La-Ag-Pb compound LaAgPb$_2$ (space group P4/nmm) | r2SCAN, intrinsic part, bands filled at 300 K | spin Hall conductivity in r2SCAN: -127 ħ/e S/cm | spin Hall conductivity in r2SCAN with the spin along its own flow: 10 ħ/e S/cm
AuSiBi (space group P2$_1$3) | r2SCAN, intrinsic part, bands filled at 300 K | spin Hall conductivity in r2SCAN: 340 ħ/e S/cm | spin Hall conductivity in r2SCAN with the spin along its own flow: 164 ħ/e S/cm
ThTe (space group P-6m2) | r2SCAN, intrinsic part, bands filled at 300 K | spin Hall conductivity in r2SCAN: -54 ħ/e S/cm | spin Hall conductivity in r2SCAN with the spin along its own flow: 2 ħ/e S/cm
YPt3H (space group Pm-3m) | r2SCAN, intrinsic part, bands filled at 300 K | spin Hall conductivity in r2SCAN: -88 ħ/e S/cm | spin Hall conductivity in r2SCAN with the spin along its own flow: 0 ħ/e S/cm